Computed values

Task: estimate the scalar-relativistic CCSD(T) result for an isolated pair of neutral Cu atoms (lowest electronic state found, relative to the separate atoms) (remark: not checked against measurements; less sure, as one determinant describes the pair poorly).
Answer: interaction energy at a separation of 1.2 Å 33.05 eV and interaction energy at a separation of 1.3 Å 19.74 eV